DFT results

The (10-10) surface of PtSeTe in P-3m1 (6.8 Å film) was studied in DFT-r2SCAN, where its density of states within about 0.2 eV of the Fermi level equals 0.131 states/eV per atom. The (110) surface of Fe2Ni in I4/mmm, No. 139 (6.9 Å slab) was studied in DFT-PBEsol, where its mean distance to the nearest neighbour equals 2.420 Å, its distance between the film's outermost nuclei equals 5.159 Å and its shortest distance between two atoms equals 2.406 Å. The (311) surface of antifluorite Mg2Ge (17.3 Å slab) was studied in DFT (LDA) (remark: doubtful: it includes the strain energy of another functional's geometry), where its surface energy equals 1.26 J/m2. Within r2SCAN+rVV10, HfCoSi in F-43m, No. 216 is found to have a density of states within about 0.2 eV of the Fermi level of 0.861 states/eV per atom, a mean Fermi velocity of 2.352 10⁵ m/s, a spin polarisation near the Fermi level of -73.59 % and a largest spin moment on one atom of 0.692 μB. Within r2SCAN+D3(BJ), the (11-20) surface of Ga3PAs2 in P3m1, No. 156 (5.9 Å slab) is found to have a theoretical band gap of 0.50 eV. Within DFT-PBE, NbTiCN in I-4m2, No. 119 is found to have a density of states within about 0.4 eV of the Fermi level of 0.347 states/eV per atom. Within DFT-PBEsol, the (11-20) surface of Ge3Sn in P3m1 (4.2 Å film, hydrogen-capped) is found to have an electron affinity of 2.87 eV. The (001) surface of Hf3Co2Ge3 in Cmcm (19.7 Å film) was studied in DFT-PBE, where its work function equals 4.44 eV. GeSi11 in P-4m2, No. 115 was studied in DFT-PBEsol, where its theoretical widest gap near the Fermi level equals 0.403 eV and its theoretical gap between filled and empty levels equals 0.403 eV. Within DFT-PBEsol, Li2TaNbO6 in R-3, No. 148 (remark: doubtful: the cell's symmetry or starting geometry may have kept it from a lower structure) is found to have a theoretical smallest direct gap of 2.802 eV. A film, in (100) orientation, of LaSbTe (ca. 9 Å thick, in the ordered crystal's own setting) was studied in DFT-r2SCAN, where its ionization energy equals 4.48 eV. The (111) surface of fluorite-type CoSi2 in Fm-3m (6.2 Å film) was studied in DFT (LDA) (remark: doubtful: it includes the strain energy of another functional's geometry), where its surface energy equals 1.80 J/m2.